DFT results

In2SiS3 (P-1), (010) face, outermost layer In, subsurface InS2, from the bulk band edges by HSE06 => EA 3.0 eV
DyCuW2O8 (P-1), (001) face, outermost layer a half layer of Cu, subsurface O, from the bulk band edges by r2SCAN (remark: 4f levels left out) => EA 4.8 eV